| crystal | space group | system | theory | result |
|---|---|---|---|---|
| RuMnHf2 | Fm-3m, #225 | lattice fixed to that of Ta2MnRu | DFT (LDA) | density of states within about 0.2 eV of the Fermi energy 0.809 states/eV per atom; mean Fermi speed 4.033 10⁵ m/s; largest local magnetic moment (spin contribution) 0.001 μB |
| Ga2IrRuSr | I-4m2, #119 | - | SOGGA | density of states within about 0.2 eV of the Fermi energy 0.638 states/eV per atom |